formula; space group; system; theory; remark; result
hafnon (hafnium orthosilicate); -; Mn interstitial defect; DFT (r2SCAN); a lower state may be missing; "number of unpaired electrons in the -2 charge state 1; number of unpaired electrons in the -3 charge state 0.0; Mn local moment for q = +4 (PAW sphere) 2.73 Bohr magnetons; Mn local moment for q = +3 (PAW sphere) 3.60 Bohr magnetons; Mn local moment for q = +2 (PAW sphere) 4.36 Bohr magnetons; Mn local moment for q = +1 (PAW sphere) 3.76 Bohr magnetons"
quartz (silicon dioxide); #154; substitutional Ag impurity at the Si site; DFT (r2SCAN); the spin is unsure; number of unpaired electrons in the +3 charge state 2
luzonite AlAs4Ga3; #215; substitutional Ti impurity at the Al site, atomically ordered alloy; DFT (r2SCAN); the spin is unsure; "number of unpaired electrons in the +1 charge state 0.0; number of unpaired electrons in the 0 charge state 1; number of unpaired electrons in the -1 charge state 2; Ti local moment for q = 0 (PAW sphere) 0.86 Bohr magnetons; Ti local moment for q = -1 (PAW sphere) 1.44 Bohr magnetons"
hexagonal gallium(III) nitride; -; substitutional B impurity at the Ga site; DFT (r2SCAN); -; "number of unpaired electrons in the +1 charge state 1; number of unpaired electrons in the 0 charge state 0.0"
Al3InP4; #215; substitutional W impurity at the Al site, atomically ordered alloy; DFT (r2SCAN); the spin is unsure; "number of unpaired electrons in the +2 charge state 1; number of unpaired electrons in the +1 charge state 2; W local moment for q = +2 (PAW sphere) 0.84 Bohr magnetons; W local moment for q = +1 (PAW sphere) 1.50 Bohr magnetons"
3R-MoS2; R3m; K on Mo's site; r2SCAN+rVV10; the spin is unsure; "number of unpaired electrons in the 0 charge state 1; number of unpaired electrons in the -2 charge state 1; number of unpaired electrons in the -3 charge state 0.0; K local moment for q = 0 (PAW sphere) 0.01 Bohr magnetons; K local moment for q = -2 (PAW sphere) 0.02 Bohr magnetons"
zircon (ZrSiO4); -; substitutional C impurity at the O site; DFT (r2SCAN); the spin is unsure; "number of unpaired electrons in the +6 charge state 0.0; number of unpaired electrons in the +4 charge state 0.0; number of unpaired electrons in the +2 charge state 0.0; number of unpaired electrons in the +1 charge state 1; number of unpaired electrons in the 0 charge state 2; number of unpaired electrons in the -1 charge state 1"
ordered inverse spinel dizinc stannate; #91; substitutional W impurity at the Zn site, 4a site, CN = 6 (O), d_avg = 2.13 Å; DFT (r2SCAN); "a lower state may be missing; the spin is unsure"; "number of unpaired electrons in the +4 charge state 0.0; number of unpaired electrons in the +3 charge state 1; number of unpaired electrons in the +2 charge state 2; W local moment for q = +3 (PAW sphere) 0.83 Bohr magnetons; W local moment for q = +2 (PAW sphere) 1.67 Bohr magnetons"
In3AlAs4; P-43m; Pt on In's site, an ordered alloy; r2SCAN+rVV10; the spin is unsure; "number of unpaired electrons in the +2 charge state 1; number of unpaired electrons in the 0 charge state 1; Pt local moment for q = +2 (PAW sphere) 0.23 Bohr magnetons; Pt local moment for q = 0 (PAW sphere) 0.31 Bohr magnetons"
zinc-blende GaP; F-43m; Au on Ga's site; DFT (r2SCAN); the spin is unsure; "number of unpaired electrons in the 0 charge state 2; number of unpaired electrons in the -1 charge state 1; number of unpaired electrons in the -2 charge state 0.0; Au local moment for q = 0 (PAW sphere) 0.31 Bohr magnetons; Au local moment for q = -1 (PAW sphere) 0.17 Bohr magnetons"
MgSe8Zn7; #216; substitutional K impurity at the Zn site, ordered compound, not a random alloy, Wyckoff site 4b, 4 × Se at d_avg = 2.47 Å; DFT (r2SCAN); -; "number of unpaired electrons in the 0 charge state 1; number of unpaired electrons in the -1 charge state 0.0"
2H-molybdenum(IV) telluride; -; Co interstitial defect; r2SCAN+rVV10; a lower state may be missing; "number of unpaired electrons in the 0 charge state 1; number of unpaired electrons in the -1 charge state 0.0; Co local moment for q = 0 (PAW sphere) 0.78 Bohr magnetons"
AlGaSb2; #115; substitutional Ir impurity at the Al site, atomically ordered alloy; r2SCAN+rVV10; "the spin is unsure; a lower state may be missing"; "number of unpaired electrons in the +1 charge state 1; Ir local moment for q = +1 (PAW sphere) 0.35 Bohr magnetons"
HfZrO4; Cmmm; Ce on Hf's site; DFT (r2SCAN); -; "number of unpaired electrons in the 0 charge state 0.0; number of unpaired electrons in the -1 charge state 1; Ce local moment for q = -1 (PAW sphere) 0.95 Bohr magnetons"